Calculated properties

compound & symmetry & case & theory & remark & magnetization M [Bohr magnetons per atom] \\
\hline
NdPt5 & #191 & under uniaxial strain of +1% in the [0001] direction & GGA-PBE & - & 0.54 \\
La2ScFeO6 & #148 & at 5 GPa & r²SCAN & doubtful: the run may have ended in a false, metastable or unconverged electronic or spin state & 0.30 \\
Cs4SrCo3F12 & P1 & - & r²SCAN & - & 0.15 \\
calcium manganese oxide & #140 & - & GGA-PBEsol & - & 0.00 \\